Calculated properties

r2SCAN predicts that Al6 Cu5 Pt1 [Immm, orthorhombic] has an electric field gradient V_zz at Pt of 3.75 ×10²¹ V/m² and a η_Q(Pt) of 0.83. r2SCAN gives Au2 Cu1 Ga1 [P4/mmm, tetragonal] an electric field gradient V_zz at Au of -10.5 ×10²¹ V/m², a η_Q(Au) of 0.46, an Au NQCC (absolute value) of 139 MHz and a highest Au NQR frequency of 72.2 MHz. r2SCAN+rVV10 predicts that CsK2Au3Bi2 [R-3m] has an electric field gradient V_zz at Au of -35.6 ×10²¹ V/m², a η_Q(Au) of 0.19, an Au NQCC (absolute value) of 470 MHz and a highest Au NQR frequency of 237 MHz. r2SCAN gives MoPt2 [Cmcm] an electric field gradient V_zz at Mo of 1.64 ×10²¹ V/m², a η_Q(Mo) of 0.71 and a highest Mo NQR frequency of 0.242 MHz. r2SCAN+rVV10 predicts that Au1 Ba1 Bi2 Pd1 [P21/m, monoclinic] has an electric field gradient V_zz at Au of -6.58 ×10²¹ V/m², a η_Q(Au) of 0.27, an Au NQCC (absolute value) of 87.0 MHz and a highest Au NQR frequency of 44.0 MHz. r2SCAN+rVV10 gives NaAuTe2 [P21/c] an electric field gradient V_zz at Au of 25.5 ×10²¹ V/m² and a η_Q(Au) of 0.17. r2SCAN predicts that Ga1 La1 Pt2 Zn1 [I-4m2, tetragonal] has an electric field gradient V_zz at Pt of -17.6 ×10²¹ V/m² and a η_Q(Pt) of 0.51. r2SCAN predicts that Ag2 Au1 Y2 [I4/mmm, tetragonal] has an electric field gradient V_zz at Au of -7.12 ×10²¹ V/m² and a η_Q(Au) of 0.00. r2SCAN predicts that Hf1 Pt4 Si2 Y1 [Amm2, orthorhombic] has an electric field gradient V_zz at Hf of -5.29 ×10²¹ V/m², a Hf NQCC (absolute value) of 431 MHz and a highest Hf NQR frequency of 89.7 MHz. r2SCAN gives Au1 Mg1 Pt2 [P4/mmm, tetragonal] an electric field gradient V_zz at Au of -12.5 ×10²¹ V/m², a η_Q(Au) of 0.00, an Au NQCC (absolute value) of 165 MHz and a highest Au NQR frequency of 82.6 MHz. r2SCAN predicts that Cu2 Fe1 Pt2 [C2/m, monoclinic] has an electric field gradient V_zz at Pt of -7.00 ×10²¹ V/m² and a η_Q(Pt) of 0.42. r2SCAN gives Ir2 Mg2 Ru1 Sc5 [P4/mbm, tetragonal] an electric field gradient V_zz at Ir of 7.35 ×10²¹ V/m², a η_Q(Ir) of 0.79, an Ir NQCC (absolute value) of 145 MHz and a highest Ir NQR frequency of 79.7 MHz.